With r2SCAN, we obtain for Ru4Nd3Ge13 (space group Pm-3n) an E_f of -0.4 eV per atom.
Calculations on the (001) surface of Ta4RePt2 (space group P21/m) with r2SCAN yield a work function of 4.7 eV.
Calculations on a (10-10)-oriented surface of Sn3TiZrY3 (space group P-6c2) with r2SCAN yield an E_surf of 1.2 J/m^2.
With r2SCAN, we obtain for D019 Fe3Ga (space group P63/mmc) a largest local moment of 2.61 μB, a magnetization of 1.76 T, an absolute spin polarisation at the Fermi level of 22 % and an E(lowest non-FM order) − E(FM) of 61 meV per magnetic atom. In the lab, Fe3Ga (Fm-3m) shows an ordered moment of 1.5 μB (for Fe, 298 K, site A).
With r2SCAN, we obtain for V2RuPd (space group P4/nmm) a modulus of rigidity (G) of 79 GPa and a modulus of elasticity in tension of 210 GPa.
Calculations on a (010)-oriented surface of Ba2Ge5N8 (space group Pmn21) (against: water) with band alignment in G0W0 (on r²SCAN's bands) (remark: about 1.1 eV less on a face of like energy) yield a G0W0 driving force for photocatalytic hydrogen evolution at pH 7 of 2.72 eV.
Calculations on CsK2Sc9Te12 (space group P-3m1) with r²SCAN+rVV10 yield a modulus of rigidity (G) of 27 GPa and a modulus of elasticity in tension of 67 GPa.
Calculations on AlAuTe2 (space group Ibam) with r²SCAN+rVV10 yield an average volume per atom of 29 A^3/atom.